Calculations on K3C4S (space group R-3m, no. 166) with r2SCAN+rVV10 yield a mean atomic volume of 23.7 Å³/atom. With r2SCAN+U, we obtain for the (01-12) surface of CaMnO3 (space group R-3) an E_surf of 1.00 J m⁻².